Calculated properties

* Ba(BF<sub>4</sub>)<sub>2</sub> (space group C2/m): DFT-r2SCAN a-axis CTE at room temperature 8.1 10⁻⁶/K, thermal expansion coefficient along the b axis at room temperature 10.2 10⁻⁶/K, α<sub>c</sub>(300 K) 48.0 10⁻⁶/K
* Ni<sub>3</sub>N (space group P6<sub>3</sub>22): DFT-r2SCAN a-axis CTE at room temperature 9.2 10⁻⁶/K, thermal expansion coefficient along the b axis at room temperature 9.2 10⁻⁶/K, α<sub>c</sub>(300 K) 10.8 10⁻⁶/K; vs expt.: Ni3N (hexagonal, P6322): linear thermal expansion coefficient 13 10⁻⁶/K
* Ga<sub>3</sub>AlN<sub>4</sub> (space group Pm): DFT-r2SCAN a-axis CTE at room temperature 3.4 10⁻⁶/K, thermal expansion coefficient along the b axis at room temperature 3.6 10⁻⁶/K, α<sub>c</sub>(300 K) 3.8 10⁻⁶/K
* Sc<sub>6</sub>MoO<sub>12</sub> (space group R-3): DFT-r2SCAN a-axis CTE at room temperature 7.3 10⁻⁶/K, thermal expansion coefficient along the b axis at room temperature 7.3 10⁻⁶/K, α<sub>c</sub>(300 K) 8.7 10⁻⁶/K
* YPtAs (space group P6<sub>3</sub>/mmc): DFT-r2SCAN a-axis CTE at room temperature 9.1 10⁻⁶/K, thermal expansion coefficient along the b axis at room temperature 9.1 10⁻⁶/K, α<sub>c</sub>(300 K) 14.2 10⁻⁶/K
* InGa<sub>7</sub>N<sub>8</sub> (space group Cm): DFT-r2SCAN a-axis CTE at room temperature 3.7 10⁻⁶/K, thermal expansion coefficient along the b axis at room temperature 4.1 10⁻⁶/K, α<sub>c</sub>(300 K) 4.0 10⁻⁶/K
* LaRu2Ge2 (space group I4/mmm): DFT-r2SCAN a-axis CTE at room temperature 5.9 10⁻⁶/K, thermal expansion coefficient along the b axis at room temperature 5.9 10⁻⁶/K, α<sub>c</sub>(300 K) 12.9 10⁻⁶/K
* orthorhombic WTe<sub>2</sub>: r2SCAN+rVV10 a-axis CTE at room temperature 9.6 10⁻⁶/K, thermal expansion coefficient along the b axis at room temperature 7.3 10⁻⁶/K, α<sub>c</sub>(300 K) 3.0 10⁻⁶/K
* HfZrO4 (space group P-4m2): DFT-r2SCAN a-axis CTE at room temperature 9.0 10⁻⁶/K, thermal expansion coefficient along the b axis at room temperature 9.0 10⁻⁶/K, α<sub>c</sub>(300 K) 14.6 10⁻⁶/K
* stannite Cu<sub>2</sub>CdGeTe<sub>4</sub>: r2SCAN+rVV10 a-axis CTE at room temperature 9.9 10⁻⁶/K, thermal expansion coefficient along the b axis at room temperature 9.9 10⁻⁶/K, α<sub>c</sub>(300 K) 7.9 10⁻⁶/K
* C49 HfSi2 (space group Cmcm): DFT-r2SCAN a-axis CTE at room temperature 10.1 10⁻⁶/K, thermal expansion coefficient along the b axis at room temperature 9.2 10⁻⁶/K, α<sub>c</sub>(300 K) 6.7 10⁻⁶/K; vs expt.: linear thermal expansion coefficient 8.6 10⁻⁶/K (298 K)
* Nb<sub>2</sub>O<sub>2</sub>F<sub>3</sub> (space group C2/c): DFT-r2SCAN a-axis CTE at room temperature 3.5 10⁻⁶/K, thermal expansion coefficient along the b axis at room temperature -0.4 10⁻⁶/K, α<sub>c</sub>(300 K) 2.7 10⁻⁶/K
* CoRu<sub>3</sub> (space group P-6m2): DFT-r2SCAN a-axis CTE at room temperature 7.6 10⁻⁶/K, thermal expansion coefficient along the b axis at room temperature 7.6 10⁻⁶/K, α<sub>c</sub>(300 K) 10.4 10⁻⁶/K
* 2H Cu<sub>3</sub>Al martensite: DFT-r2SCAN a-axis CTE at room temperature 14.1 10⁻⁶/K, thermal expansion coefficient along the b axis at room temperature 17.2 10⁻⁶/K, α<sub>c</sub>(300 K) 11.9 10⁻⁶/K
* CrWO<sub>4</sub> (space group Cmmm): r2SCAN+U a-axis CTE at room temperature 2.5 10⁻⁶/K, thermal expansion coefficient along the b axis at room temperature 3.6 10⁻⁶/K, α<sub>c</sub>(300 K) 4.8 10⁻⁶/K
* 1T-HfS<sub>2</sub>: r2SCAN+rVV10 a-axis CTE at room temperature 8.8 10⁻⁶/K, thermal expansion coefficient along the b axis at room temperature 8.8 10⁻⁶/K, α<sub>c</sub>(300 K) 18.8 10⁻⁶/K